[PBEsol] Ge3Si3N8 in Pm, uniaxially strained by -1% along [001]: longest distance from N to its first shell of neighbours = 1.849 Å, mean transverse strain = 0.294 %